Crystal & Case & Method & Remark & d_min(I_ads-Co_surf) [angstrom] \\
\hline
HI adsorbed on bare Co(0001) & coverage 1.19 per nm², intact & RPBE & at best metastable, as a reacted form is lower in r2SCAN+rVV10 & 2.79 \\